{"formula": "LuCoIrGe2", "sg": "I-4m2", "case": "+0.75% biaxial strain in the (001) plane", "xc": "rev-vdW-DF2", "electronic density of states near the Fermi level (within about 0.2 eV) [states/eV per atom]": 0.476, "strain-induced change in total energy [meV per atom]": 1.559, "average in-plane normal stress (+ tensile, − compressive) [GPa]": 1.756}
{"formula": "ScInAl2N4", "sg": "#12", "case": "2 GPa", "xc": "HSE06 hybrid DFT", "theoretical minimum direct band gap [eV]": 3.292}